Calculated properties

r2SCAN+rVV10 gives the reaction N-H* + GaMe3 → N-GaMe2* + CH4 (first ligand exchange) on dimerized silicon (100)-(2×1) whose dimers each carry one hydrogen atom and one NH₂ group, the latter always on the same side of the row (cell area 1.18 nm²) a change in zero-point energy from the adsorbed initial state to the transition state of -0.16 eV, a ΔE_ZPE of the TS, referenced to infinitely separated reactants of -0.06 eV, a zero-point vibrational energy (ZPVE) correction to the adsorption energy prior to reaction of 0.11 eV and a change in zero-point energy from isolated reactants to isolated products of 0.01 eV.